| crystal | space group | system | functional | remark | result |
|---|---|---|---|---|---|
| MnCoB$_2$ | Pmn2$_1$ | - | SevenNet-l3i5 (machine-learned potential) | - | shear modulus (Hill average) 103.6 GPa; Young's modulus (Hill average) 275.6 GPa |
| rhombohedral CsGeBr3 | R3m | - | PBE+D3(BJ) | - | computed widest gap near the Fermi level 0.561 eV; computed gap between filled and empty levels 0.561 eV |
| GeSiO4 | P21/c | - | revPBE+D3(BJ) | - | computed band gap 3.02 eV |
| CrGeTe$_2$ | - | (10$\bar{1}$0)-oriented slab, about 11 Å thick (on the ordered crystal's own axes) | PBEsol | - | computed band gap 0.00 eV |
| TaVC | P3m1 | - | MACE-MPA-0 (machine-learned potential) | - | elastic constant C44 77.58 GPa |
| Fe$_2$Co | - | (010)-oriented slab, about 8 Å thick ({110} on the underlying cubic axes), with Cu for the outermost Fe | PBEsol | - | net moment 1.41 μB per atom |
| Ti$_2$OS$_2$ | P$\bar{6}$m2 | (11$\bar{2}$0) face, 6.7 Å film | PBE | - | density of states within about 0.2 eV of the Fermi level 0.602 states/eV per atom |
| PdTaNbS$_6$ | Cm | - | PBE | - | density of states within about 0.4 eV of the Fermi level 0.144 states/eV per atom |
| hexagonal close-packed cadmium | - | - | PBE | doubtful | mean Fermi velocity 12.22 10⁵ m/s |
| Sc$_3$CuRu$_2$ | P$\bar{3}$m1 | - | PET-MAD-S 1.6 (machine-learned potential) | - | transverse speed of sound in a polycrystal 2.665 km/s; elastic Debye temperature 349.9 K |
| Cs$_2$SnSe$_3$ | C2/m | - | HSE06@PBE | - | computed widest gap near the Fermi level 2.726 eV; computed gap between filled and empty levels 2.726 eV |
| Mn2ZnAl | P4/mmm | (110) surface, 3.9 Å film | PBE | - | density of states within about 0.2 eV of the Fermi level 0.899 states/eV per atom; spin polarisation near the Fermi level -53.47 %; largest spin moment on one atom 3.441 μB |